Calculated properties

Calculations on an O atom (bonded to 1 Ga and 3 Zn; to 1 Ga and 2 Zn without the defect; 3.07 Å from the defect) at an O vacancy holding one H (charge +1; as H on metal; the missing O was bonded to 2 In and 2 Zn; nearest metals Zn at 1.7 Å, In at 2.3 Å, Zn at 2.4 Å, In at 2.8 Å and Zn at 4.3 Å) in low-density non-crystalline InGaZnO₄ (mass density 5.24 g/cm³) with r2SCAN (remark: such values missed their lab check; a learned potential made the glass; includes a lasting rearrangement of the glass) yield a quadrupole coupling C_Q of ¹⁷O of -1.69 MHz and a field-gradient asymmetry η of 0.78.
Calculations on an O atom (bonded to 2 Ga and 1 Zn; 3.54 Å from the defect) at an O vacancy (charge +2; the missing O was bonded to 1 Ga and 3 Zn; nearest metals Ga at 2.5 Å, Zn at 2.6 Å, Zn at 2.7 Å, Zn at 2.8 Å and Ga at 3.6 Å) in non-crystalline Ga-Zn oxide of metal composition Ga:Zn = 1:1 with LAK on r²SCAN geometries (remark: such values missed their lab check; a learned potential made the glass; includes a lasting rearrangement of the glass) yield a quadrupole coupling C_Q of ¹⁷O of 4.75 MHz.
Calculations on an O atom (bonded to 1 In, 2 Ga and 1 Zn; 3.87 Å from the defect) at an O vacancy (charge +2; the missing O was bonded to 1 In, 1 Ga and 1 Zn; nearest metals Zn at 2.1 Å, Ga at 2.7 Å, In at 2.9 Å, Zn at 3.4 Å and Ga at 3.5 Å) in amorphous In-Ga-Zn-O (In:Ga:Zn = 1:2:1) with HSE06 on r²SCAN geometries (remark: such values missed their lab check; a learned potential made the glass; includes a lasting rearrangement of the glass) yield a quadrupole coupling C_Q of ¹⁷O of 4.78 MHz.
With LAK on r²SCAN geometries, we obtain for an O atom (neighbours Ga at 1.95 Å (which has 5 O), In at 2.05 Å (5 O), In at 2.15 Å (6 O), In at 2.35 Å (4 O); 2.9 Å from the defect) at an O vacancy (charge 0; the missing O was bonded to 3 In and 1 Zn; nearest metals Zn at 1.6 Å, In at 1.9 Å, In at 2.5 Å, In at 2.9 Å and In at 3.1 Å) in amorphous In-Ga-Zn-O (In:Ga:Zn = 3:1:2) (remark: such values missed their lab check; a learned potential made the glass; it may ionize in a larger cell) a quadrupole coupling C_Q of ¹⁷O of 2.15 MHz and a field-gradient asymmetry η of 0.71.